Compound; Space group; System; Method; Remark; Result
Tl2Fe3S4; Ibam, no. 72; -; HSE06; -; electronic density of states near the Fermi level (within about 0.4 eV) 0.346 states/eV per atom
Pd3Ni; I4/mmm; (100) surface, 7.6 Å film; HSE03; doubtful: the cells may be in different spin or electronic states, so their differences needn't come from the stated change; net spin moment 0.5 μ_B/atom
YAg8; I4/mmm, no. 139; -; PBEsol; -; lowest zone-center optical phonon frequency (negative if imaginary) 69.85 1/cm
FrLuS2; R-3m, no. 166; (11-20)-oriented surface, 4.0 Å thick film; r2SCAN+SOC; -; surface energy 0.3 J/m²
Ni8InSn2; Immm, no. 71; V_Ni⁰ defect (11-fold site), 33-atom cell, chemical potentials of the pure elements; r²SCAN; -; defect formation energy 0.8 eV
MgCd5Se4Te2; P3m1; Cl substituting for Se (site 3 of 4), 1 in 12; r2SCAN+D4; doubtful; calculated maximum bandgap in the neighbourhood of the Fermi energy 0.512 eV
hexagonal TaB2; -; substitutional vanadium on the Ta site, sublattice concentration 1/8; LAK; -; electronic density of states near the Fermi level (within about 0.4 eV) 0.308 states/eV per atom
CsCu4S3; P4/mmm, no. 123; -; PBEsol; -; electronic density of states near the Fermi level (within about 0.4 eV) 0.508 states/eV per atom
PbSe2; I4/mcm, no. 140; Hf_Pb defect, sublattice concentration 1/8; HSE06; -; "calculated maximum bandgap in the neighbourhood of the Fermi energy 0.549 eV; calculated energy gap between occupied and unoccupied states 0.000 eV"
Cu2ZnSiS3Se; Cm; -; r2SCAN+D3(BJ); -; calculated VBM–CBM gap 1.4 eV
Sc6Ge2PS3; P-1, no. 2; -; HSE06; -; electronic density of states near the Fermi level (within about 0.4 eV) 0.181 states/eV per atom
BeAg2GeSe4; I-4, no. 82; Bi_Se defect, sublattice concentration 1/16; r²SCAN; -; "M_tot per cell 1 Bohr magnetons; largest local magnetic moment (spin contribution) 0.209 Bohr magnetons"